DFT results

Within DD-r2SCAN, the H interstitial adjacent to O-site N in ZnGaInO₄ [P2/m, No. 10] (with its cations ordered, on the O site with 2 Ga + 2 Zn neighbours at a mean 2.03 Å, net spin 1 μB at charge +3 and 0 μB at charge +2, in a metastable form at charge +2) (remark: one charge is never the lowest (negative U); the pair isn't bound at some charges; such barriers missed their lab check, and real ones can be far lower) is found to have a classical barrier for electron capture at charge state +3 (configuration-coordinate diagram) of 0.15 eV, an electron capture barrier from Marcus theory (initial charge state +3) of 0.17 eV, a hole capture barrier Eb (classical, CCD, initial charge state q = +2) of 0.00 eV and a Marcus barrier for hole capture in charge state +2 of 0.00 eV.
An N atom (bonded to 2 C and Hf; one of 2 alike) of intact adsorbed Hf(NMe2)4 on HfO₂(001) (monoclinic, fluorinated, bridging F: 7.6 nm⁻²) (coverage 0.95 per nm²) was studied in r2SCAN ΔSCF on r2SCAN+rVV10 geometries (remark: not checked against measurements; one of several forms of this termination; the surface is metastable, as it has a lower form), where its N 1s binding energy shift relative to N bonded to 2 C and one Hf in gas-phase TDMAH equals 0.33 eV, its N 1s core-level shift in the initial-state approximation, referenced to N bonded to 2 C and Hf in gas-phase Hf[N(CH3)2]4 equals 1.21 eV and its screening contribution ΔE_scr to the N 1s XPS shift from N with 2 C and one Hf as nearest neighbours in Hf(NMe2)4 vapour equals -0.88 eV.